DFT results

Task: estimate the HSE06 on r2SCAN geometries (VASP) result for C on Ga's site at the antiphase boundary on (110) in GaAs [#216] (after a lateral shift from the ideal structure, charge state +1) (remark: not checked against measurements; the reference site may not be converged).
Answer: ΔE_seg (site adjacent to the fault plane, nearest position, negative = segregation favored) -0.822 eV

Q: What does PBEsol on r2SCAN geometries give for Be on Ru's site at the top of the slip by 1/3[-12-10] on (10-10) in Ru [#194] (remark: not checked against measurements)?
A: The ΔE_seg (site adjacent to the fault plane, nearest position, negative = segregation favored) is -0.190 eV and the E_seg at the most stable site near the fault, negative for binding is -0.592 eV.

Task: estimate the HSE06 on r2SCAN geometries (VASP) result for Te on Si's site at the double Shockley stacking fault (6,2) on (0001) in SiC [#186] (polytype 4H, Zhdanov numbers along the outward normal of the Si face, net charge 0) (remark: not checked against measurements; the charge may not stay on the guest; a lower structure may be missing).
Answer: E_seg (site nearest the SF plane vs. bulk h site, negative = bound) -0.394 eV

Task: estimate the RPBE on r2SCAN geometries result for As on Cu's site at the extrinsic stacking fault on (111) in Cu [#225] (remark: not checked against measurements).
Answer: ΔE_seg (site adjacent to the fault plane, nearest position, negative = segregation favored) -0.096 eV

Q: What does RPBE on rescaled rev-vdW-DF2 geometries give for Ti replacing one Si atom at a depth of 0.6 Å in Ni-terminated δ-Ni2Si(100) (crystal axes b, a, c in order of increasing length) (remark: the same calculation in rev-vdW-DF2 missed its lab check on pure metals)?
A: The E_segr from a like site at 3.5 Å depth to this site (negative if exothermic) is 0.24 eV.

Q: What does r2SCAN meta-GGA give for P on Mo's site at the top of the slip by 1/2[1-11] on (110) in Mo [#229] (remark: not checked against measurements; the reference site may not be converged)?
A: The ΔE_seg (site adjacent to the fault plane, nearest position, negative = segregation favored) is -1.001 eV and the change in fault energy per 1% of sites, estimated for a dilute random solid solution is -46.1 mJ/m².

Task: estimate the r2SCAN meta-GGA result for Ir on Al's site at the top of the slip by 1/6[11-2] on (111) in Al [#225] (remark: not checked against measurements).
Answer: ΔE_seg (site adjacent to the fault plane, nearest position, negative = segregation favored) 0.042 eV, E_seg at the most stable site near the fault, negative for binding -0.061 eV and change in fault energy per 1% of sites, estimated for a dilute random solid solution 3.4 mJ/m²

Q: What does RPBE on r2SCAN geometries give for Zn on Hf's site at the I2 stacking fault on (0001) in Hf [#194] (remark: not checked against measurements)?
A: The ΔE_seg (site adjacent to the fault plane, nearest position, negative = segregation favored) is -0.182 eV.